First-principles data

We ran r2SCAN on cubic YMgAg<sub>2</sub> in Fm-3m and found that its interband ε<sub>2</sub> at 0.5 eV is 77, its interband ε<sub>2</sub> at 0.75 eV is 37, its interband ε<sub>2</sub> at 1 eV is 18, its interband ε<sub>2</sub> at 1.25 eV is 11, its interband ε<sub>2</sub> at 1.5 eV is 9.2 and its interband ε<sub>2</sub> at 2 eV is 4.7.

When Ag3Sb in Pmm2 is calculated with r2SCAN, the interband ε<sub>2</sub> at 0.5 eV is 71, the interband ε<sub>2</sub> at 0.75 eV is 36, the interband ε<sub>2</sub> at 1 eV is 30, the interband ε<sub>2</sub> at 1.25 eV is 36, the interband ε<sub>2</sub> at 1.5 eV is 22 and the interband ε<sub>2</sub> at 2 eV is 18.

When tetragonal V<sub>2</sub>Rh<sub>9</sub>Zn in P4/mmm is calculated with r2SCAN, the interband ε<sub>2</sub> at 3 eV is 20 and the interband ε<sub>2</sub> at 5 eV is 5.8.

We ran r2SCAN on hexagonal Cr<sub>4</sub>GaC<sub>2</sub>As in P-6m2 and found that its interband ε<sub>2</sub> at 3 eV is 16 and its interband ε<sub>2</sub> at 5 eV is 12.

We ran r2SCAN on Ti2NiIrCu2Al2 in P-4m2 and found that its interband ε<sub>2</sub> at 0.5 eV is 16, its interband ε<sub>2</sub> at 0.75 eV is 22, its interband ε<sub>2</sub> at 1 eV is 40, its interband ε<sub>2</sub> at 1.25 eV is 24, its interband ε<sub>2</sub> at 1.5 eV is 22 and its interband ε<sub>2</sub> at 2 eV is 21.

When rhombohedral Y<sub>2</sub>MnFe in R3m is calculated with r2SCAN+rVV10, the interband ε<sub>2</sub> at 3 eV is 10 and the interband ε<sub>2</sub> at 5 eV is 6.1.

We ran r2SCAN on rhombohedral Mg<sub>2</sub>Zn<sub>15</sub>Ga<sub>2</sub> in R-3m and found that its interband ε<sub>2</sub> at 0.5 eV is 211, its interband ε<sub>2</sub> at 0.75 eV is 116, its interband ε<sub>2</sub> at 1 eV is 72, its interband ε<sub>2</sub> at 1.25 eV is 61, its interband ε<sub>2</sub> at 1.5 eV is 51 and its interband ε<sub>2</sub> at 2 eV is 39.

When tetragonal CaNi<sub>2</sub>SiP in P4/nmm is calculated with r2SCAN, the interband ε<sub>2</sub> at 3 eV is 6.7 and the interband ε<sub>2</sub> at 5 eV is 7.8.